First-principles data

## LiCa2CuSb4 (P-4m2)
r2SCAN+rVV10 results
transparency bandwidth above the lowest plasmon energy: 0.00 eV
hyperbolic bandwidth: 0.17 eV
chroma in the L*a*b* color space: 38
color coordinate L*: 79
a* (CIE 1976 L*a*b*): -6
b* (yellowness/blueness): 37

## Be1 I6 Sr1 Tl2 (Cmc2_1), temperature: 300
Boltzmann equation in PET-MAD, on a structure that the potential relaxed and DFT didn't results
average fractional linewidth Γ/ω at T = 300 K from the phonon BTE with an ML potential: 10.0 %

## potassium germanium tribromide (R3c)
r2SCAN+rVV10 results
calculated density: 3.45 g/cm^3
decomposition energy ΔEd (compound minus competing phases): 23 meV per atom
atomization energy per atom: 3.02 eV per atom

## Bi2 Pb1 Po2 S2 (R-3m)
optB86b-vdW results
volume: 30.9 Å³ per atom

## Cu1 Lu1 Pb1 S3 (Cmcm)
hybrid DFT (HSE06) results
volume: 21.1 Å³ per atom

## Pd4 Y3 (R-3)
DFT (r2SCAN) results
calculated density: 7.98 g/cm^3
decomposition energy ΔEd (compound minus competing phases): -7 meV per atom
atomization energy per atom: 5.04 eV per atom
Fermi-level density of states: 0.39 per eV per atom

## In5 La3 Pt1 (P-62m)
DFT (r2SCAN) results
ΔHf: -0.81 eV per atom

## BaLuCuSe3 (Cmcm)
DFT (PBE) results
valence-band DOS effective mass: 0.779 m_e
vertical energy spacing from the valence band edge to the next band below: 0.08 eV

## tantalum dihydride (P6_3mc)
DFT (r2SCAN) results
net magnetic moment μ: 0.00 μB/atom

## Al9 Ca1 Ni1 (P6_3/mmc)
DFT (r2SCAN) results
ΔHf: -0.25 eV per atom

## Na5Bi2H (Amm2)
DFT (r2SCAN) results
volume: 30.5 Å³ per atom

## sodium monouranate (Pbam), temperature: 300
Boltzmann equation in r2SCAN results
orientation-averaged phonon thermal conductivity at 300 K from r²SCAN Boltzmann transport calculations: 4.09 W/m-K

## LaZnAsTe (R3m)
r2SCAN+rVV10 results
ΔHf: -0.98 eV per atom

## zvyagintsevite (Pd3Pb)
DFT (r2SCAN) results
hyperbolic bandwidth: 0.00 eV
chroma in the L*a*b* color space: 3
color coordinate L*: 86
a* (CIE 1976 L*a*b*): 0.00
b* (yellowness/blueness): 3
minimum plasma frequency over polarization directions: 1.81 eV

## Sc2SeSI2 (Pmm2)
vdW-DF-cx results
ΔHf: -1.61 eV per atom

## Al1 Fe1 Rh2 (Fm-3m)
DFT (r2SCAN) results
net magnetic moment μ: 1.13 μB/atom